Task: estimate the r2SCAN meta-GGA result for interstitial Ru in amorphous TeO2 (defect charge +2, energetically preferred site of each cell, arithmetic mean over cells) (remark: this method missed its lab check; a learned potential made the glass).
Answer: shortest Ru–X distance (X = any atom) 1.92 Å

Task: estimate the result of a mean-field microkinetic model on RPBE//rev-vdW-DF2 (worse than guessing on published processes) for the thermal Ru ALD cycle Ru(EtCp)2/purge/O3/purge/H2/purge on Ru(10-11) (doses: 10 Pa for 2 s then 100 Pa for 10 s then 100 Pa for 10 s, with 5 s purges) (remark: this model missed its lab check; the model has no sink for the precursor's carbon, so any that stays limits growth; saturation is unsure, as dense layers rebuild the surface; no growth of Ru; that may be false, as this functional puts deposition too far uphill).
Answer: net growth per cycle (GPC) of Ru at 100 °C 0.00 atoms/nm² and net growth per cycle (GPC) of Ru at 200 °C 0.00 atoms/nm²

Q: What does rev-vdW-DF2 give for the band of the Si-O stretch of OH bonded to Si (mixed with the motion of the slab's own bonds; bend of OH bonded to Si; the higher in wavenumber of 2 such; 3 modes per cell) at the reacting site before the step O-SiMe3* + [AlMe2(OiPr)]2 → O-Al2Me3(OiPr)2* + SiMe4 (earlier: SiMe3(NMe2) binds at O-H and loses NMe2 as HNMe2) on α-cristobalite SiO2(101) with 4.9 single silanols per nm² (1.6 nm² cell) (remark: not checked against measurements)?
A: The IR intensity per cell with the field normal to the surface is 11 km/mol.

Task: estimate the r2SCAN+rVV10 result for a zirconium adatom on rhodium (110) (remark: this method missed its lab check on metal adatoms; the adatom is metastable, as it's lower once it enters or rearranges the surface; the slab's magnetism may be an artefact).
Answer: E_ads (vs. isolated atom, negative = bound) -7.865 eV

Q: What does r2SCAN ΔSCF on r2SCAN+rVV10 geometries give for a surface Hf atom (bonded to 5 O and F, and to O of the adsorbate; 3.3 Å below the adsorbate-free surface's top heavy atom) beside reacted HCOOH (split into CHO2 (on Hf) and H (on O)) on amorphous HfO2 with 6.7 F per nm² (coverage 0.84 per nm²) (remark: its lab check passed, but had no case like this; one small patch, and a learned potential made the glass; the surface is metastable, as it has a lower form; its calibration, in a metal, may not carry over; other products may be lower; less sure for a transition metal in a compound)?
A: The E_B(Hf 4f7/2) (adsorbate-free surface E_vac = 0, calibrated to one experimental line) is 22.53 eV.

Q: What does rev-vdW-DF2 give for NiCp(NO) adsorbed on Ni/Si-terminated NiSi(111) precovered with 7.8 Ni per nm² (in-plane cell area 1.16 nm²)?
A: The sum of net atomic Bader charges over the adsorbate is -0.64 e, the ΔΦ (after minus before adsorption) is -0.24 eV and the highest-frequency harmonic mode of the adsorbate is 3112 cm⁻¹.

Task: estimate the r2SCAN+rVV10//rev-vdW-DF2 result for the reaction 2 WOCl4(g) + 3 H2(g) → W(s) + WO2Cl2(g) + 6 HCl(g) (remark: this method missed its lab check, putting depositions too far uphill).
Answer: electronic reaction energy ΔE_r 1.86 eV, free energy of reaction, ΔG_r, at 200 °C and a partial pressure of 1 bar for each gas 0.35 eV, free energy of reaction, ΔG_r, at 300 °C and a partial pressure of 1 bar for each gas 0.03 eV and free energy of reaction, ΔG_r, at 400 °C and a partial pressure of 1 bar for each gas -0.27 eV

Q: What does r2SCAN molecular dynamics give for the recoil ejection of Ge from the surface of surface formed when 1.6 O atoms per nm² are added to clean Ge(100) with p(2×2) dimer buckling (kick along the outward normal to the Ge atom, which has 3 Ge-Ge and 2 Ge-O bonds to the surface and lies 0.82 Å below the highest atom, 1.28 nm² cell at 0 K, one trajectory after a recoil of 5.984 eV, the departing fragment being the kicked atoms with any ligands that hung on them, less any that have broken away)?
A: The F_restore on the departing fragment, t = 14.63 fs is 2.82 eV/Å, the F_restore on the departing fragment, t = 27.8 fs is 2.44 eV/Å, the F_restore on the departing fragment, t = 45.05 fs is 1.23 eV/Å, the F_restore on the departing fragment, t = 62.99 fs is 1.57 eV/Å, the F_restore on the departing fragment, t = 83.99 fs is 2.01 eV/Å and the F_restore on the departing fragment, t = 110.99 fs is 0.96 eV/Å.

Q: What does PBE0-D3(BJ)/SMD//B3LYP-D4 with no outer waters give for the aqueous conversion of [Ce(C2H6O7P2)(H2O)6]⁺ (capped square antiprismatic, doublet, ligand bound by 1 alcohol OH and 2 phosphoryl O, protonated at coordinated alcohol O and phosphoryl O ×2) to [Ce(C2H6O7P2)(H2O)6]⁺ (square antiprismatic, doublet, ligand bound by 2 phosphoryl O, protonated at alcohol O and phosphoryl O ×2) (ligand, in any protonation state: 1-hydroxyethane-1,1-diphosphonate) (remark: not checked against measurements)?
A: The standard ΔG at 25 °C is -5.2 kJ/mol.

Q: What does r2SCAN meta-GGA give for an O atom (bonded to 3 In and 1 Ga; 2.62 Å from the defect) at an O vacancy holding two H (charge 0; as two H on metals; the missing O was bonded to 3 In and 1 Ga; nearest metals Ga at 1.8 Å, In at 2.3 Å, In at 2.4 Å, In at 2.5 Å and In at 3.6 Å) in amorphous In-Ga-Zn oxide (In:Ga:Zn = 10:1:1) (remark: such values missed their lab check; a learned potential made the glass; includes a lasting rearrangement of the glass)?
A: The ¹⁷O C_Q is -1.61 MHz and the quadrupole asymmetry parameter η is 0.16.

Q: What does DD-PBE0 on HSE06 geometries give for a complex of a Ga-on-Si substitution and a Sc-on-Si substitution in 4H-carborundum (4H polytype, charge -1, spin 1/2, on the hexagonal site of Si and the quasi-cubic site of Si, about Cs symmetry, nucleus: Sc with 4 C at 2.10 to 2.17 Å, part of the defect, 2.12 Å from the atom with the most spin) (remark: transition-metal guests' couplings missed their lab check)?
A: The isotropic ⁴⁵Sc hyperfine coupling constant A_iso is 28.5 MHz and the anisotropic hyperfine constant b of ⁴⁵Sc (A∥ = a + 2b) is 31.5 MHz.

Q: What does RPBE ΔSCF on r2SCAN+rVV10 geometries give for a surface Au atom (bonded to 9 Au, and to Mo of the adsorbate; level with the adsorbate-free surface's top heavy atom; Au-Au 2.82 to 2.97 Å, Au-adsorbate Mo 3.12 Å) beside the adsorbed product of the step MoCl5 → MoCl4* + Cl* on adsorbate-free Au(111) (at a coverage of 0.86/nm²) (remark: its lab check passed, but had no case like this; the real surface's full reconstruction is left out; the product may have lower forms)?
A: The binding energy of the Au 4f7/2 photoemission line (zero at the Fermi level, calibrated using one measured line) is 83.71 eV and the Au 4f7/2 relative binding energy (substrate line set to zero) is -0.24 eV.

Task: estimate the LAK ΔSCF on r2SCAN geometries result for an O atom (neighbours Ga at 1.88 Å (which has 4 O), Zn at 1.98 Å (4 O), Zn at 2.00 Å (4 O), Zn at 2.04 Å (4 O)) in amorphous Ga-Zn-O with Ga:Zn = 1:2 (pristine, quenched model 6) (remark: not checked against measurements; a learned potential made the glass).
Answer: ΔE_B(O 1s) with respect to the pristine-film O average 0.85 eV

Task: estimate the r2SCAN+rVV10 on rescaled rev-vdW-DF2 geometries result for outward transport of fluorine atoms at the TaSi2 (10-12) facet terminated by silicon (5 F adatoms per cell (4.9 per nm²), the least tightly bound one going from its lowest-energy absorbed state 2.15–4.3 Å deep to the lowest-energy one up to 2.15 Å deep, the rest staying on the surface) (remark: not checked against measurements; a host atom moved far off its site; a lower route may have been missed; the saddle leads to a state with a displaced host atom; not the effective barrier, as the route passes a lower minimum that would trap the atom).
Answer: saddle-point energy relative to the initial site, ZPE not included 0.88 eV

Task: estimate the rev-vdW-DF2//r2SCAN+rVV10 result for the reaction Zn(acnac)* + F* + Hacnac(g) → Zn(acnac)2* + HF(g) (acnac = 4-iminopent-2-en-2-olate) at a top Zn atom (originally bonded to 4 F and 1 O) on fluorinated (10-10) facet of wurtzite-phase ZnO carrying 11.9 F per square nanometre (surface area of 1.34 nm² per cell) (remark: not checked against measurements; the surface is metastable, as it has a lower form).
Answer: reaction energy of ligand uptake -0.66 eV

Task: estimate the r2SCAN meta-GGA result for an O atom (bonded to 2 In and 2 Zn; 3.26 Å from the defect) at an O vacancy holding one H (charge -1; as H on metal; the missing O was bonded to 4 In; nearest metals In at 1.8 Å, In at 1.9 Å, In at 2.1 Å, In at 2.8 Å and Ga at 3.7 Å) in non-crystalline In–Ga–Zn oxide with [In]:[Ga]:[Zn] = 5:1:3 (remark: such values missed their lab check; a learned potential made the glass; it may ionize in a larger cell; metals trap two of the electrons, and in HSE06 such forms are almost never as stable as charge +1).
Answer: ¹⁷O C_Q 2.60 MHz and quadrupole asymmetry parameter η 0.83

Task: estimate the r2SCAN meta-GGA result for a substitutional carbon defect (C_Si) near the SiO2-on-SiC interface (4H polytype, (1-100) plane) (a-SiO2 side, 2.7 Å from interface 1, site with 4 O nearest neighbors) (remark: one site in one model; one charge is only metastable; the same calculation in HSE06 missed its lab check).
Answer: 0/-2 CTL referenced to the 4H-SiC VBM 2.88 eV

Task: estimate the DD-PBE0 on HSE06 geometries result for a Ti-on-B substitution in cubic boron nitride (charge 0, spin 1/2, about D2d symmetry, nucleus: B with 4 N at 1.56 Å, 3.62 Å from the atom with the most spin, mean of 2 alike).
Answer: isotropic component of the boron-11 hyperfine interaction 0.00 MHz, A_dip(¹¹B) (A∥ = A_iso + 2A_dip) 0.51 MHz, ¹¹B nuclear quadrupole coupling eQV_zz/h -0.05 MHz and spin density integrated over the atom's Voronoi cell 0.000 electrons

Task: estimate the HSE06 hybrid DFT result for a Co-on-Si substitution in disilicon dinitride oxide (Cmc21) (charge 0, spin 5/2, about C1 symmetry, nucleus: N with 2 Si at 1.71 to 1.72 Å and 1 Co at 1.84 Å, 1.84 Å from the atom with the most spin).
Answer: smallest-magnitude principal value of the ¹⁴N hyperfine tensor 5.77 MHz, intermediate-magnitude principal value of the ¹⁴N hyperfine tensor 11.0 MHz, ¹⁴N hyperfine A-tensor eigenvalue with the largest absolute value 13.3 MHz and core-polarization correction to the ¹⁴N Fermi-contact hyperfine coupling -4.20 MHz

Task: estimate the PBEsol on HSE06 geometries result for Hf on Al's site next to a vacancy of Al in wurtzite AlN (P63mc) (charge +1, spin 3/2, about Cs symmetry, nucleus: Al with 4 N at 1.87 to 1.88 Å, 1.88 Å from the atom with the most spin, mean of 2 alike) (remark: the ground state is unsure).
Answer: aluminum-27 nuclear quadrupole coupling eQV_zz/h 2.83 MHz and spin density integrated over the atom's Voronoi cell 0.002 electrons

Q: What does HSE06 on r2SCAN geometries give for a Ga atom (neighbours O at 1.81, 1.85, 1.98 and 1.98 Å; nearest metal In at 2.90 Å; 4.48 Å from the defect) at an O vacancy holding one H (charge 0; as H on metal; the missing O was bonded to 1 In and 2 Ga; nearest metals Ga at 1.7 Å, Ga at 1.9 Å, Ga at 3.0 Å, Ga at 3.2 Å and In at 3.3 Å) in amorphous In-Ga-O with In:Ga = 1:2 (remark: not checked against measurements; a learned potential made the glass; it may ionize in a larger cell; this method's Ga and In couplings were 30 to 70% too small in two measured radicals; the isotropic part lacks core polarization; this form is never the stable one in HSE06)?
A: The isotropic average Tr(A)/3 of the ⁶⁹Ga hyperfine tensor is 1079 MHz, the ⁶⁹Ga principal hyperfine coupling (smallest in magnitude) is 1034 MHz, the ⁶⁹Ga HFC tensor principal value of intermediate magnitude is 1036 MHz and the largest-magnitude principal value of the ⁶⁹Ga hyperfine tensor is 1168 MHz.

Q: What does a mean-field microkinetic model on rev-vdW-DF2 (worse than guessing on published processes) give for thermal ALD of Ni on Ni(111) from NiCl2, then CH3CH2I, then H2 (doses: 10 Pa for 2 s then 100 Pa for 10 s then 100 Pa for 10 s, with 5 s purges) (remark: this model missed its lab check; growth may be false or begin too cold, as the functionals may put it too far downhill; no growth of Ni; growth may be false, as a reactant would probably just condense)?
A: The net growth per cycle (GPC) of Ni at 100 °C is 0.020 atoms/nm².

Task: estimate the rev-vdW-DF2 result for the reaction SiFI* → SiF* + I* on Si-terminated ZrSi2(021) (axes c < a < b).
Answer: Si-I bond length in the transition state (breaking bond) 3.06 Å, TS imaginary mode frequency with a frozen slab (absolute value) 47 cm⁻¹, net atomic Bader charges summed over the adsorbate in the transition state -0.56 e and ΔZPE‡ (forward) -0.01 eV

Task: estimate the HISS result for the O interstitial near the amorphous HfO2/monolayer MoS2 interface (3.7 Å into the amorphous HfO2 from interface 2, bonded to 1 Hf + 1 O at charge +1, bonded to 3 Hf at charge -2, Fermi level at the VBM of monolayer MoS2, against O2 molecules) (remark: one site in one model; the defect moves or rebonds away from this site; not checked against measurements).
Answer: E^f (q = 0) 0.84 eV

Q: What does rev-vdW-DF2 give for CoCl2 on the Co-precovered (20.5 atoms nm⁻²), Co/Si-terminated CoSi(100) surface (in-plane cell area 1.17 nm²) (remark: this method missed its lab check on clean surfaces; it may split as it lands)?
A: The binding energy to the surface (negative if bound) is -4.44 eV and the weakening of adsorption relative to the clean surface (positive if weaker) is -0.46 eV.

Task: estimate the r2SCAN with semicore states result for an In atom (bonded to 5 O at 2.06 to 2.21 Å) in amorphous In-Zn-O with In:Zn = 2:1 (pristine, quenched model 7) (remark: such values missed their lab check, which had only other elements; a learned potential made the glass; the sign means little, as η is near 1).
Answer: quadrupole coupling constant C_Q of ¹¹⁵In 84 MHz

Q: What does binary-encounter-Bethe (BEB) theory on G0W0 levels//ωB97X-D3(BJ) give for gaseous Ir(acac)(CO) (name: (acetylacetonato)(carbonyl)iridium) (remark: not checked against measurements)?
A: The peak value of the total electron ionisation cross-section Q_ion is 26.7 Å² and the electron ionization (EI) cross-section peak energy is 78 eV.

Task: estimate the r2SCAN meta-GGA result for an In atom (bonded to 6 O; 3.57 Å from the defect) at interstitial H (charge -1; as a hydroxyl; nearest metals Zn at 2.5 Å, Zn at 2.6 Å, In at 2.8 Å, Ga at 3.0 Å and In at 3.2 Å) in amorphous In-Ga-Zn oxide (In:Ga:Zn = 2:1:3) (remark: such values missed their lab check, which had only other elements; a learned potential made the glass; it may ionize in a larger cell; metals trap two of the electrons, and in HSE06 such forms are almost never as stable as charge +1; includes a lasting rearrangement of the glass).
Answer: quadrupole coupling constant C_Q of ¹¹⁵In -204 MHz and quadrupole asymmetry parameter η 0.71

Task: estimate the RPBE-D3//r2SCAN+rVV10 result for SiHMe3 adsorbed on GaN(0001), with NH2 on three in four of the top Ga atoms and NH3 on the rest (coverage 0.95 per nm², intact) (remark: not checked against measurements; the slab has an unscreened polarization field).
Answer: ΔE_ads (negative means binding) -0.37 eV

Q: What does HSE06 hybrid DFT give for interstitial Zn in Ge4Se3S (P-1) (chemically ordered alloy) (remark: a lower state may be missing; this method missed its lab check)?
A: The (0/+2) transition level above the valence band is 0.77 eV and the (0/+2) transition level below the conduction band is 0.69 eV.

Task: estimate the DD-PBE0 on HSE06 geometries result for a complex of a C-on-O substitution and a Sn-on-Ga substitution in beta-gallia (C2/m) (charge 0, spin 1/2, on the Ga site with 6 O at a mean 2.00 Å and the O site with 3 Ga at a mean 1.87 Å, about Cs symmetry, nucleus: Ga with 3 O at 1.86 to 1.89 Å and 1 C at 1.87 Å, 1.87 Å from the atom with the most spin, mean of 2 alike) (remark: this charge is never the stable one; the isotropic part lacks core polarization).
Answer: Fermi contact term for ⁶⁹Ga -171 MHz and anisotropic part (A∥ − a_iso)/2 of the ⁶⁹Ga hyperfine interaction 5.72 MHz

Q: What does r2SCAN meta-GGA give for oxygen vacancy near the a-SiO2/a-InGaZnO4 interface (0.8 Å into the amorphous InGaZnO4 from interface 1, total charge +2, reaction: among the atoms of H in the O vacancy + H on a nearby anion, a step that breaks Zn-O, Zn-O, O-H and Si-H and forms Ga-O, Zn-O, Zn-O, O-H and Si-H) (remark: one path at one site in one model; a more direct path may be much lower; an end point may not be fully relaxed; only one step of a longer route, starting from an intermediate; the reactants have a lower arrangement; only H's modes are counted; not checked against measurements)?
A: The ZPE correction to the forward barrier (H) is -0.160 eV, the zero-point energy contribution to the forward reaction barrier for deuterium is -0.113 eV, the zero-point shift of the backward barrier, protium is -0.162 eV, the change in reverse barrier height due to zero-point energy, D case is -0.114 eV, the ZPE(final state) − ZPE(initial state), H isotope is 0.001 eV and the ZPE(final state) − ZPE(initial state), D isotope is 0.001 eV.